Computed values

Crystal; Symmetry; System; measured; Method; Remark; Result
MnP-type NiSi; Pnma, #62; +1.5% biaxial strain in the (001) plane; unstrained NiSi (Pnma): band gap = 0 eV (metallic, no gap); HSE12s; doubtful: it relaxed to a cell whose proportions differ from the given one's by over 8%; calculated band gap 0.0 eV
Ca₃BrCl₅; Amm2, #38; -; -; r2SCAN; without LO-TO splitting; highest-frequency Γ mode without LO–TO splitting 236 cm-1
Al₇ZnBa₂; P4̄m2, #115; -; -; HSE06; -; calculated band gap 0.0 eV
PbMn₄Sr₂Ge₃; Amm2, #38; -; -; r2SCAN; doubtful: it relaxed to a cell whose proportions differ from the given one's by over 8%; lowest optical-branch frequency at the BZ center (negative for an imaginary mode) 59.19 cm-1
Cu₃K₂CsAs₂; R3̄m, #166; at 2 GPa; -; r2SCAN; -; lowest optical-branch frequency at the BZ center (negative for an imaginary mode) 59.32 cm-1
Nb₂PdS₄Se₂; C2/m, #12; -; -; r²SCAN+D3(BJ); -; electronic density of states near the Fermi level (within about 0.4 eV) 0.157 states/eV per atom
WMo2AlC2; P63/mmc; -; -; PBEsol; -; lowest optical-branch frequency at the BZ center (negative for an imaginary mode) 43.36 cm-1
GaIr₂Mg; P4/mmm, #123; +1.5% biaxial strain in the (100) plane; -; SCAN+rVV10; -; "electronic density of states near the Fermi level (within about 0.2 eV) 0.277 states/eV per atom; average Fermi velocity 8.866 10⁵ m/s; ΔE vs. the undeformed cell 7.625 meV per atom; average in-plane stress (tensile positive) 5.913 GPa"
ZrSeTe; P3̄m1, #164; -; -; HSE06+D3(BJ); -; calculated band gap 0.0 eV
Bi₄CdZnSr₄; Cm, #8; +3.6% biaxial strain in the (001) plane; -; r2SCAN; without LO-TO splitting; highest-frequency Γ mode without LO–TO splitting 152 cm-1
CsOsF6; R-3m; -; -; PBEsol; without LO-TO splitting; highest-frequency Γ mode without LO–TO splitting 664 cm-1
SnZn₂Ti₃; P4/mmm, #123; on the lattice of Ti3Zn2Ga; -; HSEsol; -; electronic density of states near the Fermi level (within about 0.2 eV) 0.553 states/eV per atom
KNaH4N2; Pm; -; -; r2SCAN; -; "average high-frequency dielectric constant 2.535; zero-frequency electronic refractive index (directional average) 1.592"
Al₆Pt₃Nb₂Ta; Cmmm, #65; -; -; HSE06; -; formation enthalpy -0.7 eV atom⁻¹
Mn₃Nb₂V; P4/mmm, #123; -; -; HSE06; without LO-TO splitting; highest-frequency Γ mode without LO–TO splitting 361 cm-1
Ni3In; P63/mmc; -; -; r2SCAN; -; "electronic density of states near the Fermi level (within about 0.4 eV) 0.820 states/eV per atom; spin polarization P close to the Fermi level -45.77 %; highest spin magnetic moment among all atomic sites 0.328 μ_B"